Task: estimate the MGGAC result for a sheet of AgHS [Aem2, orthorhombic] (1 monolayer).
Answer: electron affinity (EA) 3.52 eV

Q: What does HSE06 give for a (11-20)-oriented Cd2ZnSSe2 surface [P3m1, trigonal] (film thickness 6.2 Å)?
A: The electron affinity (EA) is 3.71 eV.

Q: What does r²SCAN give for a (001) film of Pb3S2Br2 (film thickness ~8 Å, plane indexed on the ordered lattice)?
A: The electron affinity (EA) is 3.52 eV.

Task: estimate the SCAN+rVV10 result for a sheet of MnS2 [P-3m1] (3 layers).
Answer: electron affinity (EA) 5.63 eV

Task: estimate the PBEsol result for a (101) slab of rubidium hexaiodopalladate(IV) (Rb2PdI6) [I4/m, tetragonal] (film thickness 6.3 Å).
Answer: electron affinity (EA) 5.08 eV

Q: What does LDA give for neutral V_Se (site 1 of 3) in a sheet of InGa5Te3Se3 (cell size N_atoms = 36) (remark: doubtful)?
A: The electron affinity (EA) is 3.75 eV.

Task: estimate the HSE06 result for a (110)-oriented Rb2PdCl3I surface [Amm2, orthorhombic] (film thickness 4.1 Å).
Answer: electron affinity (EA) 3.23 eV

Q: What does HSE06 give for a (010)-oriented AcCN2F surface [P21/m, monoclinic] (film thickness 8.2 Å)?
A: The electron affinity (EA) is 1.03 eV.

Task: estimate the PBEsol result for the (110) surface of Mg3BN3 [P4/mmm] (6.5 Å film).
Answer: electron affinity (EA) 3.33 eV

Task: estimate the HSE06 result for a (100) slab of nickel(II) selenite (NiSeO3) [Pnma, orthorhombic] (film thickness 5.8 Å) (remark: not the ground state).
Answer: electron affinity (EA) 4.23 eV

Task: estimate the r²SCAN result for a (100)-oriented ordered In0.6Al0.4Sb surface [I-4m2, tetragonal] (film thickness 9.0 Å).
Answer: electron affinity (EA) 3.86 eV

Q: What does vdW-DF2 give for a (11-20) slab of silver aluminum disulfide (AgAlS2) [R-3m, rhombohedral] (film thickness 12.3 Å)?
A: The electron affinity (EA) is 4.55 eV.

Task: estimate the HSE06 result for a (100)-oriented KNaSmTaO5 surface [P4/nmm, tetragonal] (film thickness 5.7 Å).
Answer: electron affinity (EA) 1.86 eV

Task: estimate the HSE06 result for a (110)-oriented Ta2RuNiSn2 surface [I-42d, tetragonal] (film thickness 4.3 Å) (remark: doubtful).
Answer: electron affinity (EA) 4.07 eV

Task: estimate the HSE06 result for the (010) surface of Cd4S3Se [C2/m] (3.9 Å film).
Answer: electron affinity (EA) 4.00 eV

Task: estimate the r2SCAN+SOC result for the (010) surface of BaAuSbSe3 [P21/m] (4.1 Å film).
Answer: electron affinity (EA) 4.37 eV